RPBE gives grain-boundary diffusion of N along the (10-11)[1-210] symmetric tilt boundary of hcp Ti (remark: the same calculation in r2SCAN missed its lab check) an Arrhenius activation energy for diffusion along [1-210], including any point-defect formation term of 2.00 eV, an Arrhenius activation energy for diffusion along [10-1-2], including any point-defect formation term of 2.27 eV, an activation energy in the easiest direction minus the bulk value of -0.30 eV and a minimum Qgb plus segregation energy, relative to lattice diffusion of -0.35 eV.
PBEsol gives C diffusion along the Σ7 (321)[-111] symmetric tilt grain boundary in bcc Mo (remark: the same calculation in r2SCAN missed its lab check) an Arrhenius activation energy for diffusion along [-111], including any point-defect formation term of 0.59 eV, an Arrhenius activation energy for diffusion along [1-45], including any point-defect formation term of 2.86 eV, an activation energy in the easiest direction minus the bulk value of -0.74 eV and a minimum Qgb plus segregation energy, relative to lattice diffusion of -2.58 eV.
RPBE predicts that O diffusion along the Σ13 (431)[-111] symmetric tilt grain boundary in bcc W (remark: the same calculation in r2SCAN missed its lab check) has an Arrhenius activation energy for diffusion along [-111], including any point-defect formation term of 0.76 eV, an Arrhenius activation energy for diffusion along [2-57], including any point-defect formation term of 1.56 eV, an activation energy in the easiest direction minus the bulk value of 0.55 eV and a minimum Qgb plus segregation energy, relative to lattice diffusion of -2.23 eV.
PBEsol predicts that grain boundary diffusion of Pt along the Σ5 (310)[001] symmetric tilt grain boundary in fcc Rh (remark: the same calculation in r2SCAN missed its lab check; may depend on the cell's width) has an Arrhenius activation energy for diffusion along [001], including any point-defect formation term of 1.68 eV, an activation energy in the easiest direction minus the bulk value of -2.29 eV and a minimum Qgb plus segregation energy, relative to lattice diffusion of -2.49 eV.
r²SCAN gives grain-boundary diffusion of Y along the (10-11)[1-210] symmetric tilt boundary of hcp Ru (remark: this method missed its lab check) an Arrhenius activation energy for diffusion along [1-210], including any point-defect formation term of 3.48 eV, an Arrhenius activation energy for diffusion along [10-1-2], including any point-defect formation term of 4.21 eV, an activation energy in the easiest direction minus the bulk value of -0.84 eV and a minimum Qgb plus segregation energy, relative to lattice diffusion of -1.61 eV.
rev-vdW-DF2 gives Mg diffusion in bulk Cu (remark: the same calculation in r2SCAN missed its lab check) an Ea (diffusion, incl. any defect formation) of 1.68 eV.
RPBE predicts that bulk diffusion of F in Ir (remark: the same calculation in r2SCAN missed its lab check) has an Ea (diffusion, incl. any defect formation) of 2.81 eV.
RPBE gives Co diffusing along the Rh(111)/TiN(111) CSL interface (Ti termination) (matched at 16:13 surface cells, rotated by 13.9°, TiN strained by -0.4% and -0.4%) (remark: the same calculation in r2SCAN missed its lab check; an idealized interface) an Arrhenius activation energy for diffusion along [-101], including any point-defect formation term of 2.94 eV, an Arrhenius activation energy for diffusion along [1-21], including any point-defect formation term of 2.94 eV, an activation energy in the easiest direction minus the bulk value of -0.27 eV and a minimum Qgb plus segregation energy, relative to lattice diffusion of -0.31 eV.
r²SCAN gives Si diffusion along the coincidence interface of Rh(111) with Al-terminated α-Al2O3(0001) (matched at 3:1 surface cells, rotated by 30°, Al2O3 strained by -2.2% and -2.2%) (remark: this method missed its lab check; an idealized interface; the cell's two interfaces act on each other across the thin layer) an Arrhenius activation energy for diffusion along [-101], including any point-defect formation term of 2.15 eV, an Arrhenius activation energy for diffusion along [1-21], including any point-defect formation term of 2.15 eV, an activation energy in the easiest direction minus the bulk value of -0.70 eV and a minimum Qgb plus segregation energy, relative to lattice diffusion of -1.13 eV.
r²SCAN gives N diffusion along the coincidence interface of Cu(111) with N-terminated TiN(111) (matched at 4:3 surface cells, rotated by 30°, TiN strained by -2.4% and -2.4%) (remark: this method missed its lab check; an idealized interface) an Arrhenius activation energy for diffusion along [-101], including any point-defect formation term of 1.02 eV, an Arrhenius activation energy for diffusion along [1-21], including any point-defect formation term of 1.02 eV, an activation energy in the easiest direction minus the bulk value of -0.06 eV and a minimum Qgb plus segregation energy, relative to lattice diffusion of -0.10 eV.